Computed values

Calculations on K2TiO3 (Cmcm, #63) with r2SCAN yield a mean phonon frequency (K) of 134 cm-1, a mean phonon frequency (Ti) of 359 cm-1 and a mean phonon frequency (O) of 392 cm-1.
With r2SCAN, we obtain for K2Zn3(SeO3)4 (C2/c, #15) a mean phonon frequency (K) of 122 cm-1, a mean phonon frequency (Zn) of 174 cm-1, a mean phonon frequency (Se) of 254 cm-1 and a mean phonon frequency (O) of 421 cm-1.